Simulation summary

formula; system; functional; remark; average AIM (Bader) charge of Ba [e]; average AIM (Bader) charge of Hf [e]; average AIM (Bader) charge of W [e]; average AIM (Bader) charge of O [e]
Ba/W co-doped tetragonal HfO₂ (P42/nmc) with 3.12% Ba and 3.12% W on the cation sites; cell and ions relaxed to zero stress, single Hf₃₀BaWO₆₄ SQS cell; r2SCAN+rVV10; the tetragonal cell is distorted, and is tetragonal only on average; 1.53; 2.73; 3.11; -1.35